First-principles data

Calculations on RhLa<sub>6</sub>P<sub>2</sub>S<sub>3</sub> in C2/m with r²SCAN+rVV10 yield a rigidity modulus of 41.9 GPa, an E of 107 GPa, a transverse contraction ratio of 0.28, a crystallographic density D<sub>x</sub> of 5.75 g/cm3, an inverse volume compressibility of 79.6 GPa and a universal anisotropic index of 0.66.